## extra manganese atom in fluorosilicate glass (SiOF) with F content of 7%, defect charge 0, energetically preferred site of each cell, arithmetic mean over cells
PBEsol on r2SCAN geometries results
remark: not checked against measurements; the glass is a bond-switching model
solution energy with respect to elemental bulk Mn: 3.13 eV
incorporation energy relative to an isolated Mn atom: -1.42 eV

## TaN in P-62m, #189, point defect Na_Ta, most stable of the symmetry-inequivalent sites, chemical-potential limits from the pure elements or the onset of spontaneous vacancies, other compounds neglected
DFT (r2SCAN) results
remark: not checked against measurements; may not be converged with the cell's size
heat of solution of bulk sodium at the Ta-rich limit: 1.93 eV
heat of solution of bulk sodium at the N-rich limit: -0.77 eV